r²SCAN (VASP) run on SiC (silicon carbide) (P6₃mc), germanium occupying the silicon site at a triple Shockley fault with (5,3) stacking on the (0001) plane, 4H polytype, Zhdanov numbers counted towards the Si face, charge 0 finished: V_rel (far from the fault) = 3.0 Å3